Simulation summary

YAlN2 in P4/mmm (at 3 GPa) was studied in WC, where its calculated band gap equals 0.45 eV.

Cd3Hg3S4Se2 in P3m1 was studied in PET-OMAD-S (machine-learned potential), where its K0 equals 56 GPa.

Within DFT (PBEsol), a sheet of InGaSSe (remark: doubtful) is found to have an E_vac − E_CBM of 4.47 eV.

Within r2SCAN meta-GGA, ScPbPI2 in P-6m2 is found to have a harmonic mean of the directional hole effective masses of 1.088 m_0.